Simulation summary

PBEsol gives BaTeO3 (P2_1/m) a minimum optical phonon frequency ω_min at the Γ point (imaginary modes negative) of 39.87 cm-1, a mean clamped-ion dielectric constant of 4.179 and a n∞ (orientational average) of 2.044.
PBEsol+D3(BJ) gives Ga2SbAs3 (Imm2) (on the lattice of Ga2AlAs3) a density of states N(E) averaged over approximately EF ± 0.2 eV of 0.361 states/eV per atom.
MS2 gives B3PAsSb (P3m1) a me* of 0.33 m_e.
HSE06 gives Mg2CuZnO4 (Amm2) a maximum atom-resolved spin moment of 0.646 μB.
MACE-MPA-0 (machine-learned potential) predicts that ZnCr2O4 (I4_1/amd) (remark: doubtful) has a minimum optical phonon frequency ω_min at the Γ point (imaginary modes negative) of 155.7 cm-1.
PET-OMAD-S (machine-learned potential) predicts that Sc2In2AlN5 (R3m) has a GH of 120.5 GPa, an E_Hill of 299.0 GPa, a C11 of 369.7 GPa, a C12 of 120.6 GPa, a C13 of 88.74 GPa and a C33 of 392.4 GPa.
PBE+D3(BJ) predicts that WMo2ReS8 (P3m1) (-1% biaxial strain in the (0001) plane) has a lattice strain Δd/d0 of the (0001) planes of 0.573 %.
PBE predicts that ordered ZnSe0.25Te0.75 (R3m) (+0.75% uniaxial strain along [0001]) has a calculated minimum vertical band gap of 0.572 eV.